Simulation summary

rutile TiO2 (P42/mnm), Hg on Ti's site, charge -1, spin 1/2, about Ci symmetry by r²SCAN on HSE06 geometries (remark: this charge is never the stable one) => net spin on all the Hg atoms 0.23 electrons, net spin on all the O atoms 0.77 electrons, net spin on all the Ti atoms 0.00 electrons
β-Si3N4, Hg_Si center, charge -1, spin 1/2, about Cs symmetry by HSE06 => net spin on all the Hg atoms 0.15 electrons, net spin on all the N atoms 0.83 electrons, net spin on all the Si atoms 0.02 electrons